r2SCAN gives NaSr2PuO6 [P2_1/c] (at 600 K) a frequency below which heat is carried (50%) of 47 cm-1 and a frequency below which heat is carried (90%) of 462 cm-1.